[r²SCAN+rVV10] P-4m2 Ga2AsP(100) [zincblende (110)] on a P21/m In6S7(100) substrate: work of separation = 0.91 J/m², shortest distance across the interface = 2.32 angstrom, interfacial dipole shift = -0.28 eV
[r²SCAN+rVV10] R-3c Fe2O3(01-12) on an I41/a CaMoO4(001) substrate: work of separation = 1.43 J/m², shortest distance across the interface = 2.03 angstrom, interfacial dipole shift = 0.36 eV
[r²SCAN+rVV10] Pm-3m TbHg(110) on P-6m2 NbN(10-10): work of separation = 2.44 J/m², shortest distance across the interface = 2.24 angstrom, contact potential difference = -1.86 eV
[r²SCAN+rVV10] I-42d SiO2(110) on Pnnm CaCl2(010): work of separation = 0.53 J/m², shortest distance across the interface = 2.05 angstrom, interfacial dipole shift = -0.15 eV
[r²SCAN+rVV10] P213 ZrOS(110) on Pnma LaGaO3(100): work of separation = 1.85 J/m², shortest distance across the interface = 2.08 angstrom, interfacial dipole shift = 1.58 eV
[r²SCAN+rVV10] Cmcm SrSn(001) on a P63/m Si3N4(10-10) substrate (remark: this method failed a lab check: work of separation): work of separation = 1.63 J/m²
[r²SCAN+rVV10] P-3m1 BaMg2As2(0001) on a R-3m RbTmO2(0001) substrate: work of separation = 0.17 J/m², shortest distance across the interface = 3.61 angstrom, interfacial dipole shift = 1.16 eV
[r²SCAN+rVV10] P-3m1 PtSe2(0001) on a P-3m1 Ag2F(01-11) substrate: work of separation = 0.80 J/m², shortest distance across the interface = 2.67 angstrom, contact potential difference = 0.21 eV
[r²SCAN+rVV10] P63/mmc Hf3Al3C5(0001) on a Fm-3m PtIn2(111) substrate: work of separation = 2.02 J/m², shortest distance across the interface = 2.62 angstrom, contact potential difference = -1.49 eV
[r²SCAN+rVV10] P63/mcm Sc5Si3(0001) on a Fm-3m CaF2(111) substrate (remark: this method failed a lab check: work of separation): work of separation = 0.80 J/m²
[r²SCAN+rVV10] rock salt-structured VC(001)–Cd(0001) interface: work of separation = 1.03 J/m², adhesion work (no more than twice the surface energy of the metal) = 0.92 J/m², angle of contact = 0 °, interfacial distance = 2.65 angstrom
[r²SCAN+rVV10] I4/mmm Pt2Si(100) on Fddd RuGa2(111) (remark: this method failed a lab check: work of separation): work of separation = 2.93 J/m²
[r²SCAN+rVV10] I-42m Cu2CdSiTe4(001) on a P-3m1 HfS2(0001) substrate: work of separation = 0.31 J/m², shortest distance across the interface = 2.31 angstrom, interfacial dipole shift = -0.47 eV
[r²SCAN+rVV10] B-type pentoxide-structured Ta2O5(110)–Rh(111) interface (remark: this method failed a lab check: a work of adhesion's change between two substrates): work of separation = 1.46 J/m², adhesion work (no more than twice the surface energy of the metal) = 1.46 J/m², angle of contact = 117 °
[r²SCAN+rVV10] I4/mmm VNi3(101) on a Fd-3m La2Hf2O7(110) substrate (remark: this method failed a lab check: work of separation): work of separation = 1.59 J/m²
[r²SCAN+rVV10] Pna21 ZnGeN2(010) on C2221 Y3TaO7(010): work of separation = 1.42 J/m², shortest distance across the interface = 1.77 angstrom, interfacial dipole shift = 0.50 eV
[r²SCAN+rVV10] P63/mmc Hf(10-10) on Fd-3m Lu2Ti2O7(100) (remark: this method failed a lab check: work of separation): work of separation = 2.52 J/m²
[r²SCAN+rVV10] pseudobrookite-structured Ta3N5(110)–Pt(111) interface (remark: this method failed its lab check): work of separation = 2.06 J/m², adhesion work (no more than twice the surface energy of the metal) = 2.06 J/m², angle of contact = 91 °
[r²SCAN+rVV10] C2/c SnNb2O6(100) on a Pnma Ca2SiO4(010) substrate: work of separation = 1.21 J/m², shortest distance across the interface = 2.06 angstrom, interfacial dipole shift = 1.35 eV
[r²SCAN+rVV10] Fd-3m TiW(100) [bcc (100)] on a C2/m MnPS3(001) substrate (remark: this method failed a lab check: work of separation): work of separation = 3.00 J/m²
[r²SCAN+rVV10] P63/mmc La(0001) on a R-3m Al4C3(0001) substrate (remark: this method failed a lab check: work of separation): work of separation = 1.19 J/m²
[r²SCAN+rVV10] Al(111) on KBr(001) (rock salt structure) (remark: this method failed a lab check: a work of adhesion's change between two substrates): work of separation = 0.27 J/m², adhesion work (no more than twice the surface energy of the metal) = 0.27 J/m², angle of contact = 138 °
[r²SCAN+rVV10] Pmmn TaNi3(001) on Fm-3m GeTe(111) (remark: this method failed a lab check: work of separation): work of separation = 2.14 J/m²
[r²SCAN+rVV10] I-42d CuInSe2(101) on an I-42d CuAlSe2(101) substrate: work of separation = 1.22 J/m², minimum film–substrate interatomic distance = 2.38 angstrom, potential step due to the interface dipole = -0.19 eV